First-principles data

rev-vdW-DF2 run on sublimation Zr2(thd)2(OiPr)6(s) → Zr2(thd)2(OiPr)6(g), molecular crystal, space group P-1, 1 formula unit per primitive cell, an ordered model of a disordered crystal (remark: this method missed its lab check on differences between like compounds; this functional's sublimation energies depend on the pseudopotentials) finished: static sublimation energy without vibrational contributions = 196.1 kJ mol⁻¹, enthalpy change on sublimation at 298 K = 194.4 kJ mol⁻¹, energy required to separate the crystal into isolated molecules frozen at their crystal geometry = 207.9 kJ mol⁻¹, energy change on relaxing an isolated molecule from its crystal geometry = -11.8 kJ mol⁻¹
DD-r2SCAN run on quartz (silicon(IV) oxide) [P3_221, #154], nearest-neighbor P_{Si}–V_{O} pair, net magnetization 0 μB (q = +3), 1 μB (q = +2), metastable geometry for q = +2 (remark: it has rearranged away from the named sites; the pair isn't bound at some charges; an unsure charge correction; such values missed their lab check) finished: Franck–Condon energy EFC in final charge state +3, from the ground-state geometry of initial charge state +2 = 2.17 eV, Huang–Rhys factor in charge state +3, starting from the geometry of charge state +2 = 52, effective phonon energy ħΩ in charge state +3, along the +3/+2 configuration coordinate = 37 meV, Franck–Condon energy EFC in final charge state +2, from the ground-state geometry of initial charge state +3 = 2.66 eV, Huang–Rhys factor in charge state +2, starting from the geometry of charge state +3 = 50, effective phonon energy ħΩ in charge state +2, along the +3/+2 configuration coordinate = 49 meV
PBEsol ΔSCF on r2SCAN+rVV10 geometries run on bare non-crystalline InGaZnO4, surface Ga atom (bonded to 3 O; 2.5 Å below the adsorbate-free surface's top heavy atom) beside reacted Si2H6 (split into H3OSi (with O from the slab, with no bond to the surface) and SiH3 (on O)), adsorption density 0.86 nm⁻² (remark: its lab check passed, but had no case like this; one small patch, and a learned potential made the glass; its calibration, in a metal, may not carry over; other products may be lower) finished: Ga 2p3/2 XPS binding energy referred to the vacuum level of the surface before adsorption and calibrated to a single measured peak = 1122.73 eV
r2SCAN+rVV10 run on MeSH adsorbed on Si(100)-(2×1), with one Cl on each dimer atom, undissociated, 0.85 molecules/nm² finished: surface distortion energy = 0.00 eV, adsorbate contribution to the deformation energy = 0.00 eV, interaction energy (E_int) of the distorted fragments, adsorbate and surface = -0.23 eV, ΔEc,nl on adsorption (nonlocal dispersion term) = -0.13 eV, adsorption ΔZPE = 0.02 eV, largest harmonic wavenumber of the adsorbed species = 3138 cm^-1
PBEsol on r2SCAN geometries run on zirconium(III) nitride [Fm-3m, #225], Zn_{Zr} center (remark: not checked against measurements) finished: heat of solution of zinc (references: bulk Zn and bulk Zr) = 4.07 eV
optB88-vdW//rev-vdW-DF2 run on the reaction CH3C(CH)OH* → CH2C(CH)OH* + H* on Pt(111) (remark: the same calculation in rev-vdW-DF2 missed its lab check) finished: activation energy (Ea) relative to the adsorbed reactant state = 1.01 eV
DFT (r2SCAN) run on Zr-doped InGaZnO4 (R3m, 25% of Ga sites substituted, 3.1×10²¹ cm⁻³), crystal with Ga and Zn in separate layers, periodic array of neutral dopants, at the undoped r2SCAN lattice, site symmetry 3m (remark: not checked against measurements) finished: mean nearest-neighbour distance of zirconium = 2.010 Å, minimum nearest-neighbor bond length d_min of Zr = 1.977 Å, longest Zr nearest-neighbor bond length = 2.070 Å, distance of Zr from the ideal lattice position = 0.03 Å, mean radius R1 of the replaced atom's first coordination shell in the dopant-free host = 1.932 Å
r2SCAN + T-matrix and Boltzmann transport run on 4H-carborundum, Sn_{Si} center, 4H, Si h-site, charge state 0, isotropic average (remark: this method missed its lab check) finished: critical defect density nc for a 10% loss of lattice thermal conductivity (LTC) at room temperature = 1.5e+18 per cm³, critical defect density nc for a 50% loss of lattice thermal conductivity (LTC) at room temperature = 4.8e+19 per cm³
DD-RSH-CAM run on rutile MgF2 [P42/mnm], S on F's site (remark: this method missed its lab check on levels) finished: ZPL position for hole capture by a center of charge -1 = 9.09 eV, reorganization energy for hole capture by the q = -1 defect = 2.11 eV, mean energy of the phonons coupled to hole capture by a centre of charge -1 = 49 meV, Huang–Rhys factor (lower bound) for hole capture in the -1 charge state = 43.1, classical activation barrier to radiationless hole capture at a centre of charge -1 = 5.77 eV, emission maximum assuming radiative hole capture by a center of charge -1 = 6.98 eV
RPBE//PBE0-D3(BJ) run on gas-phase reaction Zr(CH3)2Cp2 → Zr(CH3)2Cp + Cp (remark: not checked against measurements) finished: heat of reaction, ΔH, at 298 K = 336.2 kJ mol⁻¹
optB88-vdW//rev-vdW-DF2 run on the reaction cyclo[C(CH(CH3)2)CHCHC(CH3)(O)CHCH]* → cyclo[C(CH(CH3)2)CHCC(CH3)(O)CHCH]* + H* on Ru(10-15) (remark: the same calculation in rev-vdW-DF2 missed its lab check) finished: activation energy (Ea) relative to the adsorbed reactant state = 0.76 eV
ωB97M-V//ωB97X-D3(BJ) run on the gas-phase dissociative electron attachment e⁻ + PbI3 → PbI2 + I⁻ (remark: not checked against measurements) finished: 0 K thermochemical threshold energy = -2.42 eV
r2SCAN + transition-state theory with a kT/h prefactor run on oxygen vacancy near the a-HfO2/a-In2O3 interface, 1.0 Å into the amorphous HfO2 from interface 1, total charge +1, reaction: H in the O vacancy → the vacancy + H on a nearby anion (remark: one path at one site in one model; not checked against measurements) finished: log10 kf (kf in s⁻¹, ZPE-corrected) at 125 °C = -6.2, log10 kf (kf in s⁻¹, ZPE-corrected) at 400 °C = 1.8, log10(k_rev/s⁻¹) with zero-point energy correction at 125 °C = -4.0, log10(k_rev/s⁻¹) with zero-point energy correction at 400 °C = 3.1
LAK on r2SCAN geometries run on amorphous In-Ga-Zn-O (In:Ga:Zn = 1:1:2), In atom (bonded to 6 O; 3.92 Å from the defect) at an O vacancy holding one H (charge -1; as H on metal; the missing O was bonded to 3 In and 1 Zn; nearest metals Zn at 1.9 Å, In at 2.2 Å, In at 2.6 Å, In at 3.1 Å and Zn at 3.7 Å) (remark: such values missed their lab check, which had only other elements; a learned potential made the glass; metals trap two of the electrons, and in HSE06 such forms are almost never as stable as charge +1; includes a lasting rearrangement of the glass) finished: ¹¹⁵In nuclear quadrupole coupling constant (C_Q) = 164 MHz
r2SCAN-D4//ωB97X-D3(BJ) run on gas-phase protolysis Ir(EtCp)(chd) + HCOOH → Ir(HCOO)(chd) + EtCpH, EtCpH: 1-ethylcyclopentadiene, chd: 1,3-cyclohexadiene (remark: the same calculation in ωB97M-V missed its lab check on activation energies; the saddle lies below the separated products) finished: enthalpic barrier at 298 K from infinitely separated reactants along the singlet reaction path = 103.0 kJ mol⁻¹
LC-ωPBE-D3(BJ)/SMD//B3LYP-D4 run on formation of CH3COOH and SiH2(OH)(OSiH3) from CH3C(O)OOH and SiH2(OH)(SiH3) in aqueous solution, in pure water, 1 M undissociated molecules, continuum solvation only (remark: checked against only a few measurements) finished: free energy of reaction ΔGr (T = 25 °C) = -529.2 kJ mol⁻¹
scalar-relativistic r2SCAN run on an isolated pair of neutral Zr and Bi atoms, lowest electronic state found, the interaction energy over the bare nuclei's repulsion (remark: not checked against measurements) finished: Coulomb screening function at an internuclear distance of 0.35 Å = 0.0814, Coulomb screening function at an internuclear distance of 0.4 Å = 0.0641, Coulomb screening function at an internuclear distance of 0.45 Å = 0.0505, Coulomb screening function at an internuclear distance of 0.5 Å = 0.0403, Coulomb screening function at an internuclear distance of 0.6 Å = 0.0268, Coulomb screening function at an internuclear distance of 0.7 Å = 0.0184
harmonic transition-state theory on r2SCAN+rVV10//rev-vdW-DF2 run on O-transfer step from adsorbed WOI2 to the W(110) surface, WOI2* → WI2* + O* (remark: the same calculation in rev-vdW-DF2 missed its lab check on barriers; further bonds break past the saddle) finished: decadic logarithm of the forward rate coefficient in s⁻¹ at 200 °C = 4.9, decadic logarithm of the forward rate coefficient in s⁻¹ at 300 °C = 6.2, decadic logarithm of the forward rate coefficient in s⁻¹ at 400 °C = 7.0
r2SCAN+rVV10 run on Mo(110) clean surface, reaction NH3 → NH2* + H* (dissociative adsorption), surface cell area 1.12 nm² (remark: not checked against measurements) finished: energy of adsorption before reaction, with negative values for bound states = -1.22 eV, reaction energy relative to the separated reactants = -2.04 eV, reaction energy ΔE, separated reactants → product, at the most favorable site found = -2.13 eV
DFT (r2SCAN) run on cadmium(II) telluride [F-43m, #216], ISF lying in the (111) plane, electron concentration 2×10²⁰ cm⁻³ (remark: not checked against measurements) finished: planar fault energy = 10.7 mJ/m²
r2SCAN with HSE06 band edges run on cubic gallium monoarsenide, F_{i} center, best-case growth conditions for incorporation, μ_F = -3.58 eV with the elemental standard state as zero (remark: a lower state may be missing; not checked against measurements) finished: energy of formation for net charge +1 with the electron chemical potential at the VBM = 1.89 eV, energy of formation for net charge -1 with the electron chemical potential at the VBM = 2.08 eV, defect formation energy at mid-gap = 1.40 eV
r2SCAN-D4//ωB97X-D3(BJ) run on Rh⁻ + C2H4 channel in DEA to Rh(C2H4) in the gas phase (remark: not checked against measurements; an atom's spin-orbit lowering may be too small) finished: 0 K thermochemical threshold energy = 0.90 eV
PBEsol ΔSCF on r2SCAN geometries run on a-HfO2 with Pt(111) top and bottom electrodes, Hf atom (bonded to 6 O at 2.04 to 2.32 Å and 1 Pt at 3.44 Å; 3.3 Å into the amorphous HfO2 from the electrode's outer plane) in a stack (remark: atoms' shifts narrowly missed their lab check; one small model of the interface; the stack has a lower, rebuilt form; the shift's zero is unsure by a few tenths of an eV; the frozen core made Hf's shifts 21% too large in test molecules) finished: EB − ⟨EB⟩ for Hf 4f (average taken in amorphous HfO2, 3–5.5 Å from the metal) = 0.08 eV, Hf 4f core-level shift in the initial-state approximation with respect to the mean line in the amorphous HfO2 between 3 and 5.5 Å from the metal = 0.35 eV, ΔBE(Hf 4f) from final-state screening (vs. a-HfO2 average at 3–5.5 Å from the metal) = -0.27 eV
hybrid DFT (HSE06) run on YIrSi [Pnma, #62], after r2SCAN structural relaxation, unit cell with b < a < c finished: specific Sharvin conductance, (001) plane = 0.180 ×10¹⁵ S/m², specific Sharvin conductance, (100) plane = 0.148 ×10¹⁵ S/m², specific Sharvin conductance, (010) plane = 0.236 ×10¹⁵ S/m², specific Sharvin conductance, (110) plane = 0.218 ×10¹⁵ S/m², specific Sharvin conductance, (101) plane = 0.166 ×10¹⁵ S/m², specific Sharvin conductance, (011) plane = 0.238 ×10¹⁵ S/m²
ωB97M-V//r2SCAN+rVV10 run on amorphous Al2O3 with 7.2 F/nm², ligand transfer F* + Sn(acac)2 → acac* + SnF(acac), which hands acac to a top Al atom (originally bonded to 2 O and 2 F), surface unit cell of 1.11 nm² (remark: r2SCAN+rVV10 missed its lab check on barriers; a higher saddle may lie on the way; one patch of a glass that a learned potential made; the surface is metastable, as it has a lower form) finished: activation energy Ea, referenced to the adsorbed state = 0.72 eV, apparent activation barrier relative to the separated reactants = -1.46 eV, reverse activation barrier relative to the adsorbed products = 0.97 eV, highest overall barrier between any state and a later state, with the desorption step counted = 1.68 eV
hybrid DFT (HSE06) run on N vacancy in the near-interface region of a SiO2/Si3N4 heterostructure, z = 5.0 Å into a-Si3N4 (z = 0 at interface 2), bonding neighbors: 3 Si (remark: one site in one model; one charge is only metastable; the glass itself may hold the carrier; not converged with the cell's size; this method missed its lab check) finished: -2/-3 trap level above the valence band edge of amorphous Si3N4 = 4.64 eV, energy from the -2/-3 transition level up to the amorphous Si3N4 CBM = -0.20 eV, -2/-3 trap level above the valence band edge of amorphous SiO2 = 6.98 eV, energy from the -2/-3 transition level up to the amorphous SiO2 CBM = 0.49 eV
hybrid DFT (HSE06) run on cadmium-doped ZrO2 in the polar Pca2_1 phase, Cd on 6.25% of cation sites with compensating V_O on 3.12% of O sites, stress-free, Zr30Cd2O62 SQS supercell, one configuration finished: orientationally averaged static dielectric constant, clamped cell = 24.4, static relative permittivity εr along the long axis a at constant strain = 21.1, static dielectric constant along b at fixed strain = 25.3, εcc(0) at fixed strain, c being the polar axis = 26.6
CCSD(T)//ωB97X-D3(BJ) run on the gas-phase dissociative ionization e⁻ + styrene → C8H7 (SMILES [CH]=Cc1ccccc1) + H⁺ + 2 e⁻ finished: 0 K thermochemical threshold energy = 18.32 eV
hybrid DFT (HSE06) run on monoclinic gallium sesquioxide, nearest-neighbor V_{O}–V_{O} pair, first O site 3-coordinate by Ga, mean 1.91 Å, second O site 3-coordinate by Ga, mean 1.87 Å, spin-only moments 1 μB (charge +1) and 0 μB (charge 0), charge 0 in a higher-lying local minimum (remark: one charge is never the lowest (negative U); such values missed their lab check) finished: Franck–Condon energy EFC in final charge state +1, from the ground-state geometry of initial charge state 0 = 1.14 eV, Huang–Rhys factor in charge state +1, starting from the geometry of charge state 0 = 42, effective phonon energy ħΩ in charge state +1, along the +1/0 configuration coordinate = 22 meV, Franck–Condon energy EFC in final charge state 0, from the ground-state geometry of initial charge state +1 = 1.12 eV, Huang–Rhys factor in charge state 0, starting from the geometry of charge state +1 = 40, effective phonon energy ħΩ in charge state 0, along the +1/0 configuration coordinate = 23 meV
harmonic transition-state theory on optB88-vdW//rev-vdW-DF2 run on the reaction COOH* → CO* + OH* on Ni-terminated δ-Ni2Si(100) (axes b < a < c) (remark: the same calculation in rev-vdW-DF2 missed its lab check on barriers) finished: decadic logarithm of the forward rate coefficient in s⁻¹ at 200 °C = 12.2, decadic logarithm of the forward rate coefficient in s⁻¹ at 300 °C = 12.5, decadic logarithm of the forward rate coefficient in s⁻¹ at 400 °C = 12.7, log10 of the reverse rate constant in s⁻¹ at 300 °C, per site at unit coverages = 2.3
RPBE + defect scattering theory run on titanium disilicide [Cmcm, #63] (remark: not checked against measurements) finished: Δρ0 per at.% excess Ti, Si(4c)-vacancy-compensated, dilute limit, site with NN Si at 2.38 Å = 135 micro-ohm cm, off-stoichiometry residual resistivity coefficient per at.% Si excess, for Si-rich material with V_Ti vacancies at low defect concentration = 130 micro-ohm cm
scalar-relativistic r2SCAN run on two-atom system of uncharged Na and Mg in free space, classical trajectories on the repulsive branch of the lowest potential curve found, at the stated c.m. energy (remark: not checked against measurements) finished: momentum-transfer cross section at 100 eV = 2.31 Å², momentum-transfer cross section at 300 eV = 1.26 Å², momentum-transfer cross section at 1000 eV = 0.498 Å², momentum-transfer cross section at 3000 eV = 0.199 Å²